Calculated properties

With scalar-relativistic r2SCAN, we obtain for an isolated pair of neutral S and Os atoms (lowest electronic state found) an energy of the next electron configuration found above the lowest (0.35 Å apart) of 0.49 eV, an energy of the next electron configuration found above the lowest (0.6 Å apart) of 0.16 eV, an energy of the next electron configuration found above the lowest (0.7 Å apart) of 0.05 eV, an energy of the next electron configuration found above the lowest (1 Å apart) of 0.03 eV, an energy of the next electron configuration found above the lowest (1.1 Å apart) of 0.16 eV and an energy of the next electron configuration found above the lowest (1.4 Å apart) of 0.85 eV.

Calculations on an O atom (bonded to 2 In and 1 Ga; 2.94 Å from the defect) at interstitial H (charge -1; as H on metal; nearest metals Ga at 1.5 Å, Ga at 2.5 Å, In at 2.6 Å, In at 3.0 Å and In at 3.1 Å) in amorphous In-Ga-Zn oxide (In:Ga:Zn = 2:2:1) with r2SCAN meta-GGA (remark: such values missed their lab check; a learned potential made the glass; usually not the lowest form at this charge; includes a lasting rearrangement of the glass) yield a quadrupole coupling C_Q of ¹⁷O of 4.71 MHz and a field-gradient asymmetry η of 0.15.

With scalar-relativistic r2SCAN, we obtain for a free pair of neutral selenium and rhodium atoms (lowest electronic state found, classical scattering by the repulsive part of the potential, Se striking Rh at rest, by laboratory energy) (remark: not checked against measurements) a nuclear stopping cross section (at 177 eV) of 383 eV Å², a nuclear stopping cross section (at 530 eV) of 754 eV Å², a nuclear stopping cross section (at 1767 eV) of 1380 eV Å² and a nuclear stopping cross section (at 5302 eV) of 2180 eV Å².

Calculations on tBuCOOH adsorbed on hydroxylated monoclinic HfO2(-111), with 2.3 terminal OH and 2.3 bridging OH per nm² (coverage 0.76 per nm², intact) with r2SCAN+rVV10 (remark: at best metastable, as a reacted form is lower in r2SCAN+rVV10) yield a deformation energy of the surface of 0.50 eV, a deformation energy of the adsorbate of 0.52 eV, an interaction energy of the deformed adsorbate and surface of -2.77 eV and a nonlocal dispersion term of the adsorption energy of -0.40 eV.

With ωB97X-D3(BJ), we obtain for gaseous Te(NH2)⁻ (singlet, anion of: amidotellurium) a Hirshfeld charge on the Te atom of -0.73 e and a Hirshfeld charge on the amido ligand of -0.27 e.

Calculations on the reaction cyclo[CCHCH(O)CHCHCH]* → cyclo[CCCH(O)CHCHCH]* + H* on Ru(10-15) with optB88-vdW//rev-vdW-DF2 (remark: not checked against measurements) yield a reaction energy (each species adsorbed separately) of -0.37 eV.

Calculations on a Si dangling bond (backed by two Si and one O) (charge +1; 1.0 Å into the Si from the Si/SiO2 interface at the channel's lower face; nearest its centre are Si at 0.0 Å, O at 1.6 Å and Si at 2.3 Å) in a stack of Al-doped HfO₂/SiO₂/Si(001) with PBEsol on HSE06 geometries (remark: atoms' shifts narrowly missed their lab check; one small model of the interface) yield an initial-state Si 2p binding-energy shift caused by the defect (one atom 0.0 Å from the defect's centre) of 1.37 eV, an initial-state O 1s binding-energy shift caused by the defect (one atom 1.6 Å from the defect's centre) of 0.96 eV, an initial-state Si 2p binding-energy shift caused by the defect (mean over 2 atoms 2.3 Å from the defect's centre) of 0.67 eV, an initial-state Si 2p binding-energy shift caused by the defect (one atom 3.0 Å from the defect's centre) of 0.46 eV, an initial-state Si 2p binding-energy shift caused by the defect (one atom 3.2 Å from the defect's centre) of 0.52 eV and an initial-state Si 2p binding-energy shift caused by the defect (one atom 3.4 Å from the defect's centre) of 0.45 eV.

With RPBE ΔSCF on r2SCAN+rVV10 geometries, we obtain for an N atom (bonded to O, and to 3 W of the surface) of intact adsorbed NO on bare W(110) (coverage 0.88 per nm²) (remark: not checked against measurements; at best metastable, as a reacted form is lower) a core-level N 1s binding-energy shift (relative to N bonded to 3 H in gaseous NH3, after adding the adsorbate-free surface's work function) of -2.53 eV.

With LAK + Boltzmann transport with a constant mean free path, we obtain for BaOs₄Sb₁₂ in Im-3 (r2SCAN structure) (remark: the same calculation in r2SCAN missed its lab check) an apparent carrier density from the size of the mean Hall coefficient at 295 K of 1.09 ×10²² cm⁻³ and a Hall mobility at 295 K per nm of mean free path of 1.73 cm²/(V s).

With HSE06 hybrid DFT, we obtain for F migration by the vacancy mechanism in α-Al2O3 in R-3c (path: the lowest for long-range travel, on O's site, paired with a vacancy of O, charge +3) (remark: the pair may not be bound; a rival form or path lies close; not checked against measurements) a lowest principal value of the saddle's elastic dipole less the ground state's orientation average (positive if it expands the crystal) of -4.7 eV, a middle principal value of the saddle's elastic dipole less the ground state's orientation average (positive if it expands the crystal) of 2.1 eV and a highest principal value of the saddle's elastic dipole less the ground state's orientation average (positive if it expands the crystal) of 12.7 eV.

With GGA-PBEsol, we obtain for perovskite SrTiO3 with 4 La for Sr and 4 Ga for Ti in 8 formula units (one quasi-random cell, stress-free, space group P1, pseudocubic axes a ≤ b ≤ c) (remark: the same calculation in PBEsol on the r2SCAN+rVV10 structure missed its lab check) an optical permittivity along a of 5.43, an optical permittivity along b of 5.41 and an optical permittivity along c of 5.50.

Calculations on the protonolysis reaction RuF₅(g) + N₂H₄(g) → Ru(NH₂NH)F₄(g) + HF(g) with ωB97X-D3(BJ) yield a H-F distance (new bond in the second product) of 0.93 Å and a H-F Mayer bond order (new bond in the second product) of 0.97.

Calculations on substitutional C on the S site of freestanding single-layer Janus WSSe (2H phase) with r2SCAN+rVV10 (remark: such values missed their lab check) yield a transition level above valence band (-1/-2) of 2.38 eV, a transition level below conduction band (-1/-2) of -0.53 eV and a transition level relative to the vacuum level (-1/-2) of -3.28 eV.

Calculations on gaseous SnF(OH)3 (name: fluorotrihydroxotin) with ωB97X-D3(BJ) yield a zero-point energy of 1.135 eV, a lowest harmonic wavenumber of 86 cm-1 and a highest harmonic wavenumber of 3895 cm-1.

With transition-state theory on rev-vdW-DF2//r2SCAN+rVV10, we obtain for the reaction N-H* + Hf(NMe2)4 → N-Hf(NMe2)3* + HNMe2 (Hf(NMe2)4 = tetrakis(dimethylamido)hafnium) at a full inhibitor layer of butylamine (bound by BuNH2 → C4H11N*; 1.7 per nm²) on non-crystalline Si₃N₄ with 4.3 surface NH₂ and 4.3 surface NH per square nanometer (1.16 nm² cell, gas at 10 Pa) (remark: not checked against measurements; its edge-sharing tetrahedra may be unusually reactive; one patch of a glass that a learned potential made; the reference layer relaxed to a lower form; the slab has a lower form; with estimated vibrations) a log10 of the net rate per site in s⁻¹, ignoring competing reactions (150 °C) of -1.5, a log10 of the net rate per site in s⁻¹, ignoring competing reactions (250 °C) of -2.6 and a log10 of the net rate per site in s⁻¹, ignoring competing reactions (350 °C) of -3.3.

Calculations on an O atom (bonded to 4 Zn; 3.78 Å from the defect) at an O vacancy holding one H (charge -1; as H on metal; the missing O was bonded to 2 Ga and 2 Zn; nearest metals Ga at 1.3 Å, Zn at 1.8 Å, Zn at 2.0 Å, Zn at 3.1 Å and Ga at 3.6 Å) in amorphous phase of In-Ga-Zn-O with 1:3:6 cation stoichiometry with HSE06 on r2SCAN geometries (remark: such values missed their lab check; a learned potential made the glass; metals trap two of the electrons, and in HSE06 such forms are almost never as stable as charge +1; includes a lasting rearrangement of the glass) yield a quadrupole coupling C_Q of ¹⁷O of 1.91 MHz.